{"formula": "Si at the Σ = 5 (310)[001] symmetric tilt grain boundary in bcc W", "case": "interstitial site, solute coverage 3.15 atoms/nm²", "xc": "PBEsol + Landauer transport", "remark": "the same calculation in r2SCAN missed its lab check on pure metals' clean boundaries; the solute changed the boundary's structure; the functionals differ widely on the added resistance; may not be converged", "solute-induced increase in specific grain boundary resistance [fΩ m²]": -0.070, "resistance-area product [fΩ m²]": 0.954, "average electron reflection coefficient [%]": 47.6, "specific Landauer conductance (per unit area) [×10¹⁵ S/m²]": 0.4990}
{"formula": "HCO* on Cl-precovered Rh(211), 5.6 Cl nm⁻²", "case": "surface cell area 1.07 nm²", "xc": "RPBE//rev-vdW-DF2", "remark": "the same calculation in rev-vdW-DF2 missed its lab check on clean surfaces", "energy of formation from CH4(g), H2O(g) and H2(g) [eV]": 2.34, "change in adsorption energy relative to the clean surface (positive = weaker binding) [eV]": 0.45}
{"formula": "β-Si3N4(0001) with 6.0 NH2 and 6.0 NH per nm²", "case": "reaction N-Zr(C5H5)(NH2)(NMe2)* + NH3 → N-Zr(C5H5)(NH2)2* + HNMe2 (co-reactant's ligand exchange; following N-H* + ZrCp(NMe2)3 → N-Zr(C5H5)(NMe2)2* + HNMe2 and then N-Zr(C5H5)(NMe2)2* + NH3 → N-Zr(C5H5)(NH2)(NMe2)* + HNMe2; the grafted Zr is bonded to one NH of the surface), 1.50 nm² cell", "xc": "HSE06-D3(BJ)//r2SCAN+rVV10", "remark": "not checked against measurements", "reactant Ead (negative for exothermic adsorption) [eV]": -0.40, "net energy change from isolated reactants to isolated products [eV]": 0.32, "overall reaction energy at the most favourable site found (isolated reactants → isolated products) [eV]": 0.18, "energy change on going from infinitely separated reactants to surface-bound products, before any desorb [eV]": 0.21, "gaseous product desorption energy [eV]": 0.10}
{"formula": "hydroxylated monoclinic HfO2(001), with 7.6 bridging OH per nm², then modified (OH replaced by Cl: 0.9 per nm²)", "case": "recoil ejection of HfCl from the surface, kick along the outward normal to the group HfCl as a whole with ligands that it shared with its neighbours, which has 5 Hf-O and 1 Cl-Hf bonds to the surface and whose Hf lies 1.80 Å below the highest atom, 1.06 nm² cell at 0 K", "xc": "r2SCAN molecular dynamics", "remark": "not checked against measurements; may be off, as the trajectory didn't conserve energy well", "outward E_kin of HfClO(OH) after escape (estimate for 18.21 eV recoil) [eV]": 1.79}
{"formula": "the reaction SiH3N(CH3)2* → SiH2N(CH3)2* + H* on Si-terminated IrSi(011) (axes b < a < c) precovered with 7.6 Si per nm²", "case": "1.57 nm² cell", "xc": "rev-vdW-DF2", "remark": "this method missed its lab check on clean surfaces' barriers; the clean surface's value is doubtful", "transition-state energy relative to that on the clean surface, both referenced to the gas phase [eV]": 0.72}
{"formula": "zero-bias MIM junction of FE HfO2(111) (Pca2_1) with Ru(0001) on both sides", "case": "6 cation planes thick, hcp Ru strained to fit the film, abrupt single-domain model, polarization counted from cubic fluorite, with 1/2 O removed and 1/2 N added for each outermost cation at its top interface, at the top electrode", "xc": "LDA on r2SCAN+rVV10 geometries", "remark": "the same calculation in r2SCAN+rVV10 missed its lab check; includes any change in the interface's bonding", "electron barrier with polarization pointing away from the electrode minus that with it pointing toward the electrode [eV]": 0.11}
{"formula": "(101) surface of α-cristobalite SiO2 with 4.9 Q³ silanols/nm²", "case": "band of the Si-O stretch of OH bonded to Si (mixed with the bend of OH bonded to Si; motion of the slab's own bonds; 8 modes per cell) at the reacting site before the step O-H* + SiPh(OMe)3 → O-SiPh(OMe)2* + MeOH, cell area 1.6 nm²", "xc": "r2SCAN+rVV10", "remark": "not checked against measurements", "out-of-plane IR intensity per cell [km/mol]": 620}
{"formula": "first intermediate in the aqueous cleavage of the Si-O bond of Si(OH)3-OAl(OH)2(H2O) (a cluster model of a silicate of Al) by HF with H3O⁺", "case": "3 further explicit waters, etchant at 1 mol/L, its parts already together, associative path; at this point: adduct", "xc": "ωB97M-V/SMD//B3LYP-D4", "new-bond Si–F Wiberg index": 0.42}
{"formula": "amorphous GaZnO_x (Ga/Zn = 5/1)", "case": "O atom (bonded to 3 Ga at 1.84 to 1.99 Å) (the lower in coupling of 2 such), non-defective cell, melt-quench realization 5", "xc": "r2SCAN meta-GGA", "remark": "such values missed their lab check; a learned potential made the glass", "¹⁷O quadrupole coupling C_Q (eQV_zz/h) [MHz]": 3.82, "EFG asymmetry parameter η": 0.37}
{"formula": "zero-bias MIM junction of FE Hf0.5Zr0.5O2(111) (Pca2_1) with Ru(0001) on both sides", "case": "6 cation planes thick, ordered alloy, hcp Ru strained to fit the film, abrupt single-domain model, polarization counted from cubic fluorite, polarized from bottom to top, with one O vacancy just under cation plane 6 from the bottom (by its place in the cubic fluorite), on a site that is fourfold in the bulk, one per 45 Å², neutral cell", "xc": "RPBE on r2SCAN+rVV10 geometries", "remark": "not checked against measurements; the vacancy moved to another sort of site, and these values are for that one", "energy of vacancy formation (uncorrected, O2 reservoir at 0 K) [eV]": 3.41}
{"formula": "P-4m2 Si3Ge with 3.8×10²⁰ Te atoms/cm³ occupying 3.12% of the Ge positions", "case": "neutral dopants arranged periodically in an ordered alloy, fixed undoped r2SCAN cell, without spin-orbit interaction", "xc": "r2SCAN meta-GGA", "remark": "not checked against measurements", "Fermi energy measured from the bottom of the conduction band for rigid filling of the undoped host bands with as many electrons [eV]": 0.403, "DOS at the Fermi level in the rigid-band approximation (undoped host, same electron density) [per eV per cm³]": 4.2e+21}
{"formula": "gaseous InMe3(py)", "case": "name: trimethyl(pyridine)indium", "xc": "binary-encounter-Bethe (BEB) theory on Hartree-Fock orbitals with an ωB97M-V threshold", "remark": "this method missed its lab check", "total electron-impact ionization cross section at the peak [Å²]": 25.2}